Simulation summary

Task: estimate the B2GP-PLYP-D3(BJ)//ωB97X-D3(BJ) result for the gas-phase dissociative electron attachment e⁻ + SbPhCl2 → SbCl2 + Ph⁻ (remark: not checked against measurements).
Answer: thermochemical threshold at 0 K 1.94 eV

Task: estimate the rev-vdW-DF2//r2SCAN+rVV10 result for the reaction MoF6 → MoF5* + F* (dissociative adsorption) on bare Ir(111) (1.02 nm² cell) (remark: not checked against measurements; other bonds change too).
Answer: reaction energy relative to the separated reactants -0.15 eV

Q: What does r2SCAN+rVV10 give for the reaction C2H3O2* + H2 → AcOH + H* at a full inhibitor layer of acetic acid (bound by AcOH + OH* → C2H3O2* + H2O; 0.7 per nm²) on model SiOCH: methylated a-SiO₂, 2.8 Si-CH₃ nm⁻², 1.4 OH nm⁻² (cell footprint 1.45 nm²) (remark: one patch of a glass that a learned potential made; the slab may have a lower form)?
A: The H-Si distance of the bond formed in the reaction, in the product geometry is 1.47 angstrom.

Task: estimate the ωB97M-V/SMD//B3LYP-D4 with 12 explicit outer waters and a learned potential's vibrations result for the aqueous conversion of [MoO3F2(H2O)]²⁻ (octahedral, singlet) to [MoO3F2]²⁻ (trigonal bipyramidal, singlet) (water in the balanced reaction taken as liquid) (remark: not checked against measurements; unsure by about 10 kJ/mol).
Answer: Gibbs energy change under standard-state conditions at 25 °C 19.0 kJ mol⁻¹

Task: estimate the r2SCAN result for an O atom (bonded to 2 Ga and 1 Zn at 1.83 to 1.97 Å) in amorphous In-Ga-Zn oxide (In:Ga:Zn = 1:4:1) (defect-free, quenched sample 2) (remark: such values missed their lab check; a learned potential made the glass).
Answer: ¹⁷O quadrupolar coupling constant C_Q 5.45 MHz and η_Q 0.26

Task: estimate the LAK + Boltzmann transport with a constant mean free path result for AuCu3-type Pt₃Y (r2SCAN-optimized geometry) (remark: the same calculation in r2SCAN missed its lab check).
Answer: initial slope dρ_H/dB of the ordinary Hall resistivity at 295 K (negative if electron-like) 3.01 ×10⁻¹⁰ m³/C

Task: estimate the LDA result for wurtzite Al0.67Sc0.33N with B on 16.7% of the cation sites ((0001) film at +2% biaxial strain, one quasi-random Al24Sc16B8N48 cell, single domain) (remark: not checked against measurements).
Answer: piezoelectric stress coefficient e33 3.24 C/m2, piezoelectric stress coefficient e31 -0.51 C/m2, piezoelectric stress coefficient e15 -0.20 C/m2 and effective e31 of a clamped film -3.00 C/m2

Q: What does rev-vdW-DF2 give for the reaction Mo(CH2CHCH2)Cp(CO)2* → Mo(CH2CHCH2)(CO)2* + (Cp)* on Mo(110) precovered with 1.7 (Cp) per nm² (1.75 nm² cell) (remark: this method missed its lab check on clean surfaces' barriers; a lower path may have been missed; only an estimate, as no saddle converged; DFT didn't follow the whole path)?
A: The transition-state energy relative to the gas-phase reactant is -2.44 eV.